{"compound": "Na3NiF6 (sodium hexafluoronickelate(III))", "space_group": "P21/m", "method": "r2SCAN+U", "formation energy with respect to competing phases [meV per atom]": 25}
{"compound": "SrGeP2", "space_group": "I-42d", "method": "r2SCAN+rVV10", "mass density [g/cm³]": 3.86, "E_coh per atom [eV per atom]": 3.96}